AlBiO2Te (space group No. 107) was studied in DFT (LDA) (remark: doubtful: it includes the strain energy of another functional's geometry), where its ΔHf equals -1.46 eV/atom.
Within DFT-PBE, Pt3IrAl4 (space group No. 146) (remark: doubtful: it includes the strain energy of another functional's geometry) is found to have a ΔHf of -0.95 eV/atom.
TiMo3Al2C2 (space group P3m1) was studied in DFT (LDA), where its ΔHf equals -0.40 eV/atom.
AgH2N (space group No. 82) was studied in DFT-PBEsol, where its ΔHf equals 0.12 eV/atom.
Zr2Al3C4 (space group No. 194) was studied in DFT-PBE, where its ΔHf equals -0.53 eV/atom.
NaBaHfBiO6 (space group F-43m) was studied in DFT-PBE, where its ΔHf equals -2.18 eV/atom.
Li13Ge5 (space group No. 164) was studied in DFT-PBEsol, where its ΔHf equals -0.38 eV/atom.
ordered AgBr0.75Cl0.25 (space group No. 221) was studied in DFT-PBEsol, where its ΔHf equals -0.39 eV/atom.